DFT results

| Compound | Space group | Functional | Result |
|---|---|---|---|
| Pt2Ga2O7 | C2/m | r2SCAN | density 8.20 g/cm^3; energy above the lowest-energy combination of other phases 18 meV/atom; energy of cohesion 4.63 eV atom⁻¹ |
| Sn₃Te₂Se | #62 | Boltzmann equation in r2SCAN+rVV10 | off-diagonal share of the lattice thermal conductivity at room temperature from r2SCAN Boltzmann transport 13.69 %; max-to-min anisotropy ratio of the phonon thermal conductivity at room temperature from r²SCAN BTE calculations 2.50; minimum over directions of the lattice thermal conductivity κ_l at room temperature from r2SCAN Boltzmann transport 0.58 W/(m·K); r2SCAN BTE mode-averaged phonon linewidth normalized by frequency at room temperature 1.97 %; κ_l,avg (300 K, phonon BTE, r2SCAN) 0.97 W/(m·K) |